Simulation summary

Calculations on Sn2Pb3GeTe6 [P1, no. 1] with DFT-PBEsol yield a formation enthalpy of -0.29 eV/atom.

With PET-OMAD-S (machine-learned potential), we obtain for Be2Zn3S4Te [R3m] (remark: without LO-TO splitting) a highest Γ-point phonon frequency of 613 1/cm.

With DFT-r2SCAN, we obtain for Sr2AlTaO6 [R-3, no. 148] a lowest optical phonon frequency at Γ (imaginary shown as negative) of 44.74 1/cm, a mean high-frequency relative permittivity of 4.016, a polarization-averaged long-wavelength refractive index of 2.004 and a Δn (n_e − n_o) of 0.000.

Calculations on AgCd2AlTe4 [I-42m] (-1.5% biaxial strain in the (001) plane) with DFT-HSE06 yield a calculated VBM–CBM gap of 1.84 eV.